Calculated properties

Br2I4Sn3 [#164] | DD-r2SCANH | calculated widest gap in the density of states around EF: 2.693 eV | calculated highest occupied to lowest unoccupied eigenvalue gap: 2.693 eV
La2Ir3Ga [R-3m], neutral La vacancy, 24-atom cell, from the pure elements | PBEsol | ΔEf: 2.62 eV
TaFe4Zn [F-43m], Mo substituting for Ta, 1 in 4 | LDA | substitution energy: 0.93 eV
YFBr2 [Immm], sheet, 2 layers | r2SCAN+D3(BJ) | energy of cleavage: 0.18 J/m^2
Co4MgZr [#216], neutral point defect Zr_Co, 24-atom cell | r2SCAN | DOS within ~0.4 eV of EF: 0.816 states/eV per atom | spin polarization P close to the Fermi level: -41.01 % | net magnetic moment of the simulation cell (spin only): 17.91 μB | largest atomic spin magnetic moment: 1.649 μB
SbScSe3 [#11], 2D sheet, 1 layer | HISS | valence band maximum below the vacuum level: 5.86 eV
Cl4Cs2O2Ru [#139] | SevenNet-0 (machine-learned potential) | formation enthalpy: -1.28 eV per atom
PdRu3Si3Zr2 [#38] | r2SCAN+D3(BJ) | calculated Eg: 0.00 eV
HMgPRa [#156] | PBEsol | mean atomic volume: 21.9 Å3/atom
Cs2PtHgBr6 [I4/mmm] | HSE12 | calculated Eg^dir: 2.391 eV
Ge7Si [#11], neutral point defect Va_Ge (site 2 of 7), 64-atom cell, Ge-rich | r2SCAN+SOC (remark: doubtful: it includes the strain energy of another functional's geometry) | ΔEf: 2.70 eV
AlPd2Sr2(100) surface [#43], 10.2 Å film | r2SCAN | electron work function: 2.90 eV
AlBaCu2, thin film exposing the (10-10) face, about 7 Å thick (on the ordered crystal's own axes), with Co for the outermost Cu | HSE06 | electron work function: 2.86 eV
BiO6Pb2Ru, thin film exposing the (001) face, about 8 Å thick (on the ordered crystal's own axes), with Sn for the outermost Pb | LDA | net magnetic moment μ: 0.22 μB/atom
Ba4Bi3LiO12 [#229] | TASK | calculated Eg: 1.48 eV
AlAs2Ga2P [#156], point defect Be_Al (next to 1 As and 3 P), 1 in 8 | TASK | calculated widest gap in the density of states around EF: 1.962 eV | calculated highest occupied to lowest unoccupied eigenvalue gap: 0.000 eV
AlPtY4Zn2 [#166] | LDA | DOS within ~0.2 eV of EF: 0.550 states/eV per atom
A15 AuTa3, vanadium replacing Au, 1 in 8 | PBEsol | substitution energy: -0.55 eV
Cs2AgBiCl6 (cesium silver bismuth chloride) [#87], (100) slab, 15.1 Å film | SG4 | conduction band minimum below the vacuum level: 3.86 eV
AlCdLa3S7 [#173], neutral point defect Va_S (site 2 of 3), 24-atom cell, from the pure elements | WC (remark: doubtful: it includes the strain energy of another functional's geometry) | ΔEf: 2.94 eV
Nb3Si2 [P4/mbm], Sc substituting for Nb (6-fold site), 1 in 18 | MVS | DOS within ~0.4 eV of EF: 0.496 states/eV per atom
PtRh2Ru [#99] | MACE-MPA-0 (machine-learned potential) | bulk modulus B0: 283 GPa
Zr3TaS8 [R-3m], neutral C interstitial, 24-atom cell | rVV10 | DOS within ~0.4 eV of EF: 0.285 states/eV per atom
NaO (sodium peroxide) [#194], (11-20) slab, 3.7 Å film | r2SCAN+D4 | valence band maximum below the vacuum level: 2.53 eV